Computed values

We ran PBEsol on BaSrTe2 (space group P4/mmm) (at 2 GPa) and found that its static dielectric constant is 12.
When trigonal Al4As3B2P3 (space group P3m1, no. 156) is calculated with r²SCAN (remark: doubtful), the static dielectric constant is 10.
We ran r²SCAN on monoclinic ordered CaZnSe0.5S1.5 (space group C2, no. 5) and found that its static dielectric constant is 13.
We ran PBEsol on cubic F6RbTa (space group Fm-3m, no. 225) ([001] axis strained by +2%, remaining dimensions unchanged) and found that its static dielectric constant is 4.
When trigonal O6PtSrTe (space group P312, no. 149) (under biaxial strain of -4.5% in the (0001) plane, other dimensions fixed) is calculated with r²SCAN, the static dielectric constant is 8.
When tetragonal AgAlS4Si (space group I-4, no. 82) is calculated with N12, the static dielectric constant is 7.
We ran GAM on trigonal ordered BeCd0.5Zn0.5Se2 (space group P3m1, no. 156) (remark: doubtful) and found that its static dielectric constant is 10.
We ran r²SCAN on orthorhombic InS (space group Pnnm, no. 58) and found that its static dielectric constant is 14.
When CsRbCaCl4 (space group I4mm) (-2.4% biaxial strain in the (001) plane) is calculated with r²SCAN, the static dielectric constant is 9.
We ran PBEsol on monoclinic ordered Cs0.5Rb0.5AlS2 (space group C2, no. 5) and found that its static dielectric constant is 9.
When tetragonal CdIn2S4 (space group I-42m, no. 121) (constrained to the CdIn2Se4 lattice) is calculated with r²SCAN, the static dielectric constant is 9. As measured, unstrained CdIn2S4 (Fd-3m) has a static permittivity of 17.
We ran AM05 on LiTiRhPb (space group F-43m) and found that its static dielectric constant is 36.
We ran PBEsol on monoclinic ordered ZnS0.5Se0.25Te0.25 (space group Cm, no. 8) (remark: doubtful) and found that its static dielectric constant is 10.
We ran PBEsol on Sr2MgPbS4 (space group P2/m) and found that its static dielectric constant is 21.
We ran r²SCAN on monoclinic HfMg2O4 (space group C2/m, no. 12) (under biaxial strain of -2.25% in the (100) plane, other dimensions fixed) and found that its static dielectric constant is 11.
We ran PBEsol on hexagonal H6Na5Rb (space group P-62m, no. 189) and found that its static dielectric constant is 27.